[hybrid DFT (HSE06)] monoclinic RbNdP4O12 in C2/c (remark: 4f levels left out): computed least direct gap = 7.41 eV
[r²SCAN+rVV10] Co2PdSe6 in C2/m: interband ε2 (3 eV) = 11, interband ε2 (5 eV) = 4.9
[r²SCAN+rVV10] monoclinic La6BiAs2Se3 in C2/m: states at the Fermi level per eV per atom of its element (Se 4p) = 0.054
[r²SCAN+rVV10] triclinic C18H26CuN4O4S2 in P-1: distance to the next valence band of its spin = 0.44 eV, distance to the valence top of the other spin = 0.25 eV
[DFT (r2SCAN)] orthorhombic LiSr2La2RuO8 in Imm2: mean Bader charge (Li) = 0.90 e, mean Bader charge (Sr) = 1.60 e, mean Bader charge (La) = 2.10 e, mean Bader charge (Ru) = 2.02 e, mean Bader charge (O) = -1.29 e
[DFT (r2SCAN)] orthorhombic MnNi4 in Immm: mean Bader basin volume (Mn) = 10.5 Å³, mean Bader basin volume (Ni) = 11.3 Å³
[r²SCAN+rVV10] orthorhombic TaRhSe4 in Pmn2_1: volume = 21.9 Å³/atom
[DFT (r2SCAN)] β-quartz GeO2 in P6_222: formation energy = -1.68 eV/atom; vs measured: GeO2 (phase not stated): formation enthalpy = -131.7 kcal/mol (298 K)
[hybrid DFT (HSE06)] trigonal Cs2LiRhCl6 in P-3m1: computed least direct gap = 3.46 eV, computed band gap with spin-orbit coupling = 3.41 eV
[r²SCAN+rVV10] rhombohedral CsInH in R-3m: volume = 30.4 Å³/atom
[DFT (r2SCAN)] Ni2InGa5 in Immm: nearest neighbours (Ni–Ga) = 2.36 Å, nearest neighbours (Ni–In) = 2.71 Å
[r²SCAN+rVV10] tetragonal Fr2SeBr4 in I4/mmm: hole mass (in the ab plane) = 10 m_e
[DFT (r2SCAN)] orthorhombic CaLaAuSi3 in Fmmm: formation energy = -0.76 eV/atom
[DFT (r2SCAN)] V5WCr4 in P4/mmm: plasma frequency = 5.15 eV, rms Fermi velocity = 3.91 ×10⁵ m/s, resistivity times mean free path = 7.81 ×10⁻¹⁶ Ω m², lowest plasma frequency = 3.04 eV, highest plasma frequency = 5.92 eV, resistivity times mean free path along best axis = 5.84 ×10⁻¹⁶ Ω m²
[DFT (r2SCAN)] cubic CaMgZnIn in F-43m: mean Bader charge (Ca) = 1.27 e, mean Bader charge (Mg) = 1.44 e, mean Bader charge (Zn) = -1.05 e, mean Bader charge (In) = -1.65 e
[r²SCAN+U] monoclinic SrNiReO6 in C2: energy above hull = 87 meV/atom, density = 5.94 g/cm³, formation energy with spin-orbit coupling = -1.971 eV/atom